AM05 predicts that α-VIr has an electronic density of states near the Fermi level (within about 0.2 eV) of 0.667 states/eV per atom and an average Fermi velocity of 2.697 10⁵ m/s.

r²SCAN predicts that Zn2HgAsI3 [Pm, monoclinic] has a lattice parameter a of 7.160 Å, a unit cell dimension b of 4.473 Å, a c-axis length of 7.615 Å, a mass per unit volume of 5.359 g cm⁻³, a mean nearest-neighbour (NN) spacing of 2.549 Å and an interaxial angle β in the conventional cell of 90.59 deg.

GGA-PBEsol gives Ca2Ta2O7 [C2/m, monoclinic] a heat of formation of -3.07 eV per atom.

TM predicts that cubic perovskite SrFeO3 [Pm-3m] (+4.5% uniaxial strain along [001]) has a cell volume per atom of 11.4 Å³ per atom.

GGA-PBEsol gives Cs2NaInH6 [Fm-3m, cubic] (under 4.5 GPa pressure) a lowest optical-branch frequency at the BZ center (negative for an imaginary mode) of 91.85 cm⁻¹, an average electronic part of the relative permittivity of 4.445, a direction-averaged n(0) of 2.108 and a n_e − n_o of 0.000.

GGA-PBEsol predicts that CaScNi2As2 [P-3m1, trigonal] (fixed CaYNi2As2 cell) has an electronic density of states near the Fermi level (within about 0.2 eV) of 0.609 states/eV per atom, a ħω_p (directional average) of 3.448 eV, an in-plane Drude plasma frequency of 4.166 eV, a Drude plasma energy ħω_p along the c axis of 0.983 eV, a ⟨ρλ⟩ (orientational average) of 20.34 10⁻¹⁶ Ω m² and an in-plane ρλ product of 14.79 10⁻¹⁶ Ω m².

r²SCAN gives Zr2InAl [Cmmm] a heat of formation of -0.44 eV per atom.

GGA-PBEsol predicts that Zn2SiO4 [I-42m, tetragonal] has a harmonic average of the effective mass of holes over crystal directions of 1.750 m_0, a G_H of 35.58 GPa, a Hill Young's modulus E_H of 96.15 GPa, a C11 of 138.5 GPa and a C12 of 87.47 GPa.

evGW0@r2SCAN gives Rb2HfI6 [R-3, rhombohedral] a calculated direct gap E_g,dir of 4.402 eV.

r2SCANh predicts that ordered In0.25Ga0.75P0.5Sb0.5 [P-4m2, tetragonal] (biaxial ε_∥ = -2%, (001) plane) has a calculated E_gap of 0.87 eV.

HSE gives Li3Au [Fm-3m, cubic] an electronic density of states near the Fermi level (within about 0.2 eV) of 0.291 states/eV per atom and an average Fermi velocity of 8.367 10⁵ m/s.

r²SCAN predicts that ordered TiZn0.75Hg0.25 [I4/mmm, tetragonal] has a lowest optical-branch frequency at the BZ center (negative for an imaginary mode) of 85.75 cm⁻¹.